trigonal Ta$_{4}$Nb$_{2}$W$_{3}$ (P$\bar{3}$m1, No. 164) | r²SCAN | ε$_{2}$ at 0.5 eV excluding the intraband (Drude) term: 77 | ε$_{2}$ at 0.75 eV excluding the intraband (Drude) term: 23 | ε$_{2}$ at 1 eV excluding the intraband (Drude) term: 14 | ε$_{2}$ at 1.25 eV excluding the intraband (Drude) term: 13 | ε$_{2}$ at 1.5 eV excluding the intraband (Drude) term: 13 | ε$_{2}$ at 2 eV excluding the intraband (Drude) term: 19
hexagonal Hf$_{6}$NiSb$_{2}$ (P$\bar{6}$2m, No. 189) | r²SCAN | ε$_{2}$ at 0.5 eV excluding the intraband (Drude) term: 25 | ε$_{2}$ at 0.75 eV excluding the intraband (Drude) term: 32 | ε$_{2}$ at 1 eV excluding the intraband (Drude) term: 28 | ε$_{2}$ at 1.25 eV excluding the intraband (Drude) term: 28 | ε$_{2}$ at 1.5 eV excluding the intraband (Drude) term: 29 | ε$_{2}$ at 2 eV excluding the intraband (Drude) term: 18
RhAs4 (P21/c) | r²SCAN | ε$_{2}$ at 0.5 eV excluding the intraband (Drude) term: 24 | ε$_{2}$ at 0.75 eV excluding the intraband (Drude) term: 15 | ε$_{2}$ at 1 eV excluding the intraband (Drude) term: 17 | ε$_{2}$ at 1.25 eV excluding the intraband (Drude) term: 14 | ε$_{2}$ at 1.5 eV excluding the intraband (Drude) term: 14 | ε$_{2}$ at 2 eV excluding the intraband (Drude) term: 14
TaCu (Pmmn) | r²SCAN | ε$_{2}$ at 3 eV excluding the intraband (Drude) term: 26 | ε$_{2}$ at 5 eV excluding the intraband (Drude) term: 11
Mg3Ni2Si3 (Cmcm) | r²SCAN | ε$_{2}$ at 3 eV excluding the intraband (Drude) term: 16 | ε$_{2}$ at 5 eV excluding the intraband (Drude) term: 7.4
monoclinic NiCu$_{4}$Al$_{5}$ (C2/m, No. 12) | r²SCAN | ε$_{2}$ at 0.5 eV excluding the intraband (Drude) term: 49 | ε$_{2}$ at 0.75 eV excluding the intraband (Drude) term: 29 | ε$_{2}$ at 1 eV excluding the intraband (Drude) term: 18 | ε$_{2}$ at 1.25 eV excluding the intraband (Drude) term: 12 | ε$_{2}$ at 1.5 eV excluding the intraband (Drude) term: 11 | ε$_{2}$ at 2 eV excluding the intraband (Drude) term: 14
monoclinic Zn$_{3}$Al$_{4}$ (C2/m, No. 12) | r²SCAN | ε$_{2}$ at 3 eV excluding the intraband (Drude) term: 7.0 | ε$_{2}$ at 5 eV excluding the intraband (Drude) term: 1.4
La4Rh3 (I-43d) | r²SCAN | ε$_{2}$ at 0.5 eV excluding the intraband (Drude) term: 66 | ε$_{2}$ at 0.75 eV excluding the intraband (Drude) term: 39 | ε$_{2}$ at 1 eV excluding the intraband (Drude) term: 35 | ε$_{2}$ at 1.25 eV excluding the intraband (Drude) term: 31 | ε$_{2}$ at 1.5 eV excluding the intraband (Drude) term: 26 | ε$_{2}$ at 2 eV excluding the intraband (Drude) term: 23
Ba2AgZn3Bi4 (P-4m2) | r²SCAN+rVV10 | ε$_{2}$ at 0.5 eV excluding the intraband (Drude) term: 11 | ε$_{2}$ at 0.75 eV excluding the intraband (Drude) term: 11 | ε$_{2}$ at 1 eV excluding the intraband (Drude) term: 15 | ε$_{2}$ at 1.25 eV excluding the intraband (Drude) term: 14 | ε$_{2}$ at 1.5 eV excluding the intraband (Drude) term: 12 | ε$_{2}$ at 2 eV excluding the intraband (Drude) term: 20
hexagonal LaZrGe$_{3}$ (P6$_{3}$/mmc, No. 194) | r²SCAN | ε$_{2}$ at 0.5 eV excluding the intraband (Drude) term: 29 | ε$_{2}$ at 0.75 eV excluding the intraband (Drude) term: 19 | ε$_{2}$ at 1 eV excluding the intraband (Drude) term: 23 | ε$_{2}$ at 1.25 eV excluding the intraband (Drude) term: 33 | ε$_{2}$ at 1.5 eV excluding the intraband (Drude) term: 25 | ε$_{2}$ at 2 eV excluding the intraband (Drude) term: 22
tetragonal Pd$_{4}$CuAs$_{2}$ (P4/mmm, No. 123) | r²SCAN | ε$_{2}$ at 3 eV excluding the intraband (Drude) term: 12 | ε$_{2}$ at 5 eV excluding the intraband (Drude) term: 5.7
orthorhombic Sr$_{4}$Ni (Cmce, No. 64) | r²SCAN+rVV10 | ε$_{2}$ at 3 eV excluding the intraband (Drude) term: 2.9 | ε$_{2}$ at 5 eV excluding the intraband (Drude) term: 1.2